Calculated properties

At the GGA-PBEsol level, Al₂In₂As₃Sb [R3m, No. 160] (remark: without LO-TO splitting) shows an ω_max(Γ) of 349 cm-1. At the GGA-PBEsol level, K₃Rb₃Te₂SSe₃ [R3, No. 146] shows a reciprocal of the direction-averaged inverse hole effective mass of 1.627 m_0, a G_H of 7.33 GPa, a polycrystalline Young's modulus (Hill) of 19.00 GPa, a Γ-point frequency of the computational cell's topmost phonon branch of 343.4 cm-1, a mixing enthalpy with respect to P3m1 RbKTeSe and P3m1 RbKSSe of 6.606 meV atom⁻¹ and a ν_H of 0.296.